Ru₃Ni [Pmmm], -1% isotropic strain within the (001) plane / PBE / volume 13.0 Å³/atom
MoV₃O₈ [C2/m], +1.5% isotropic strain within the (001) plane / r2SCAN / longest distance from V to its first shell of neighbours 1.998 Å / strain normal to the (001) plane -1.799 %
lithium scandate [Pnma] / PBEsol / density 3.021 g/cm³ / mean distance to the nearest neighbour 1.996 Å / lattice constant a 6.172 Å / lattice constant b 4.183 Å / lattice constant c 7.146 Å / mean distance from the Sc site to its 4 nearest neighbours 2.035 Å
In₂GaAlP₄ [Cm], -3% isotropic strain within the (001) plane / r2SCAN (remark: without LO-TO splitting) / top optical phonon 455 cm-1
tetragonal barium titanate, -0.75% isotropic strain within the (001) plane / PBE / energy relative to the unstrained cell 1.033 meV/atom / mean in-plane stress, positive in tension -1.624 GPa
Pb₂SnNbO₆ [P4/mmm], pressure: 10 GPa / PET-OMat-S (machine-learned potential) / volume 13.3 Å³/atom
GeSi3O8 [P2/m], -1.6% uniaxial strain along [100] / rigid-ion Morse (force field) / energy relative to the unstrained cell 2.548 meV/atom / uniaxial stress, positive in tension -6.008 GPa
NaP [P4/mmm] / PBE (remark: doubtful) / mean Fermi velocity 11.12 10⁵ m/s